{"compound": "a-GeSe₂", "system": "reaction Ge-Se + H2S → Ge-SH + H-Se of one molecule with one Ge-Se bond, one bond chosen as representative, 2.39 Å long, coordination 4 Se at the attacked Ge and 2 Ge at the leaving Se, angle at that Se 80°", "method": "r²SCAN+rVV10", "remark": "this method missed its lab check on reaction energies; a learned potential made the glass", "ΔG_r (T = 25 °C, p_i = 1 bar for every gas) [eV]": 0.91, "ΔG_r (T = 400 °C, p_i = 1 bar for every gas) [eV]": 1.49, "ΔG_r (T = 900 °C, p_i = 1 bar for every gas) [eV]": 2.22}
{"compound": "corundum (Al₂O₃)", "system": "fluorine on the oxygen site (FO), q = -1, off-site relaxation to a geometry resembling F_i + neighboring vacancy", "method": "HSE06 (partly with r²SCAN force constants) + T-matrix", "remark": "not checked against measurements; the defect's scattering is probably a little low; a charged defect's resonance can depend on the cell's size", "lowest resonance frequency of phonon scattering from scattering phase shifts, sharp and broad resonances alike [THz]": 3.0}
{"compound": "a shorted capacitor of polar (Pca21) Hf0.5Zr0.5O2 (001) between Mo(110) electrodes", "system": "8 cation planes thick, ordered alloy, bcc Mo strained to fit the film, abrupt single-domain model, polarization counted from cubic fluorite, with Hf in place of all the outermost cations at its top interface, at the top electrode", "method": "LDA on r²SCAN+rVV10 geometries", "remark": "the same calculation in r2SCAN+rVV10 missed its lab check; includes any change in the interface's bonding", "switching-induced shift of the electron injection barrier (P away from minus toward the electrode) [eV]": 0.00}
{"compound": "(101̄0)-oriented LaCl₃ surface", "system": "reaction La(NMe2)3* → La vacancy + La(NMe2)3(g) at a top La atom (originally bonded to 8 Cl), cell area 1.96 nm²", "method": "rev-vdW-DF2//r²SCAN+rVV10", "remark": "not checked against measurements; a state may be metastable", "energy to desorb the etch product [eV]": 3.93}
{"compound": "amorphous InGaZnO₄", "system": "Ga atom (bonded to 4 O; 2.96 Å from the defect) at an O vacancy with one H 3.5 Å away (charge -1; as H on metal; the missing O was bonded to 3 In and 1 Ga; the metals nearest to the vacant site are In at 1.6 Å, In at 1.8 Å, In at 2.2 Å, Zn at 3.5 Å and Ga at 3.6 Å)", "method": "r²SCAN", "remark": "such values missed their lab check; a learned potential made the glass; metals trap two of the electrons, and in HSE06 such forms are almost never as stable as charge +1", "⁷¹Ga C_Q [MHz]": 21.1, "η_Q": 0.44}
{"compound": "OH-terminated amorphous HfO₂ (6.7 OH nm⁻²)", "system": "band of the O-H stretch of weakly hydrogen-bonded OH bonded to two Hf (the higher in wavenumber of 2 such; one mode per cell) at the reacting site before the step O-HfCl3* + H2O → O-HfCl2(OH)* + HCl (earlier: HfCl4 binds at O-H and loses Cl as HCl), simulation cell of 1.2 nm²", "method": "rev-vdW-DF2", "remark": "such values missed their lab check in r2SCAN+rVV10; one small patch, and a learned potential made the glass", "vibrational frequency in the harmonic approximation [1/cm]": 3605}
{"compound": "pristine hexagonal La₂O₃(0001)", "system": "surface O atom (bonded to H and 3 La; 0.5 Å above the adsorbate-free surface's top heavy atom) beside reacted HF (split into F (on La) and H (on O)), θ = 0.83 nm⁻²", "method": "PBEsol ΔSCF on r²SCAN+rVV10 geometries", "remark": "its lab check passed, but had no case like this; the substrate's O line converged slowly; other products may be lower; a little less sure, as it converged slowly", "ΔE_B(O 1s) relative to the substrate line [eV]": 2.48}
{"compound": "amorphous multicomponent oxide with In, Ga and Zn cations in a mole ratio of 1:4:1", "system": "O atom (bonded to 3 Ga and 1 Zn; 2.48 Å from the defect) at an O vacancy holding one H (charge +1; as H on metal; the missing O was bonded to 1 In, 1 Ga and 1 Zn; nearest metals Ga at 1.9 Å, In at 2.2 Å, Zn at 2.2 Å, Ga at 3.4 Å and Ga at 3.6 Å)", "method": "HSE06 on r²SCAN geometries", "remark": "such values missed their lab check; a learned potential made the glass", "electric quadrupole coupling constant C_Q of the O-17 nucleus [MHz]": -2.14}
{"compound": "wurtzite GaN", "space_group": "P6₃mc", "system": "indium-manganese pair (InGa–MnGa), charge -1, spin 5/2, about Cs symmetry, nucleus: Ga with 4 N at 1.90 to 1.96 Å, 3.16 Å from the atom with the most spin, mean of 2 alike", "method": "DD-PBE0 on HSE06 geometries", "remark": "the isotropic part lacks core polarization", "Fermi contact term for ⁶⁹Ga [MHz]": 8.61, "⁶⁹Ga anisotropic hyperfine parameter b (A∥ = a + 2b) [MHz]": 0.56}
{"compound": "amorphous multicomponent oxide with In, Ga and Zn cations in a mole ratio of 2:1:1", "system": "O atom (bonded to 3 In and 1 Ga; to 3 In, 1 Ga and 1 Zn without the defect; 3.21 Å from the defect) at interstitial H (charge -1; as a hydroxyl; nearest metals In at 2.4 Å, Ga at 2.5 Å, In at 2.8 Å, In at 2.8 Å and In at 3.2 Å)", "method": "HSE06 on r²SCAN geometries", "remark": "such values missed their lab check; a learned potential made the glass; it may ionize in a larger cell; metals trap two of the electrons, and in HSE06 such forms are almost never as stable as charge +1; includes a lasting rearrangement of the glass", "electric quadrupole coupling constant C_Q of the O-17 nucleus [MHz]": 2.53}
{"compound": "SiO₂(101) (α-cristobalite, 4.9 Cl/nm²)", "system": "etch step (*O)3SiCl + HF(g) + HF(g) → (*O)2SiClF + *OH + HF(g) (HF breaking the Si-O back bond, with a second HF as the proton's relay), in-plane cell area of 1.63 nm²", "method": "RPBE//r²SCAN+rVV10", "remark": "r2SCAN+rVV10 missed its lab check on barriers; a better way to the gas may need less", "overall energy barrier (largest increase from any state to a subsequent one, including desorption) [eV]": 1.28}
{"compound": "the third intermediate in the aqueous cleavage of the Si-Si bond of SiF3-Si(GeH3)3 (a cluster model of SiGe) by OH⁻", "system": "3 further explicit waters, etchant at 1 mol/L, associative path; at this point: with the bond broken and a new group on the center", "method": "ωB97M-V/SMD//B3LYP-D4", "IAO partial charge of the central Si [e]": 2.03, "leaving-silicon IAO charge [e]": -0.36}